Computed values

1. Au at the Cu(111)/TaN(0001) coincidence interface with N-terminated WC-type TaN, site of lowest segregation energy, one solute atom per 0.66 nm², near-coincidence match of 4:3 surface cells, in-plane rotation 30°, misfit accommodated by straining TaN -0.6% and -0.6%: r²SCAN (remark: an idealized interface, with no sites tried inside the TaN) distance from the Au solute to the nearest Cu atom 2.58 angstrom, Bader charge of solute Au -0.58 e, V_Vor(Au solute) 12.5 Å3